DFT results

We ran r2SCAN+rVV10 on a surface Ga atom (bonded to 3 O, and to F of the adsorbate; 1.2 Å below the adsorbate-free surface's top heavy atom) beside reacted HF (split into F (on Ga) and H (on O)) on OH-terminated amorphous InGaZnO4 (6.9 OH nm⁻²) (surface concentration Γ = 0.86 nm⁻²) (remark: one small patch, and a learned potential made the glass; the surface is metastable, as it has a lower form; other products may be lower) and found that its shortest Ga-O bond distance is 1.81 Å, its distance from Ga to its farthest bonded O neighbor is 1.89 Å and its bond length between surface Ga and adsorbate F is 1.80 Å.